First-principles data

YScP2 (P4/mmm) by HSE06 (remark: doubtful: it includes the strain energy of another functional's geometry) -> energy of mixing from ScP and YP in the Fm-3m structure 52.62 meV/atom